Computed values

When Bi2SSe2 in R-3m is calculated with HSE06+D3, the computed band gap is 0.55 eV.
We ran HSE06 on thortveitite-type O7Si2Y2 and found that its computed band gap is 6.59 eV.
We ran LDA on AuRbZn in P-3m1 and found that its computed band gap is 0.00 eV.
We ran r²SCAN on AgBa4Ca2Hf8O24Y in Pm and found that its computed band gap is 4.35 eV.
When Li2S3SeV2 in Pmc21 is calculated with HSE06, the computed band gap is 1.41 eV.
We ran r2SCANh on Ge2Lu2O7 in C2/m and found that its computed band gap is 5.51 eV.
We ran GW (G0W0 from r2SCAN) on HfNb3O6 in R-3 (start: r²SCAN) and found that its computed band gap is 2.09 eV.
We ran r2SCAN+rVV10 on PtTe4 in C2/m and found that its computed band gap is 0.00 eV.
When F9OP in P63 is calculated with HSE06, the computed band gap is 2.55 eV.
When Cd4K10O17Si4 in R3c is calculated with HSE06, the computed band gap is 4.09 eV.
We ran HSE06 on ordered PbSe0.2S0.8 in I4/m and found that its computed band gap is 0.85 eV.
We ran r²SCAN on SmGaS3 in Pnma (remark: 4f levels left out) and found that its computed band gap is 1.75 eV.
When BH2N in Pmma (start: r²SCAN) is calculated with GW (G0W0 from r2SCAN), the computed band gap is 5.55 eV.
When BiTe6Tl9 in I4/m is calculated with HSE06, the computed band gap is 0.77 eV.
We ran r²SCAN on Rb3NaEr2(IO3)F9 in R3m (remark: 4f levels left out) and found that its computed band gap is 5.53 eV.
When AlS in P63/mmc is calculated with HSE06, the computed band gap is 2.60 eV.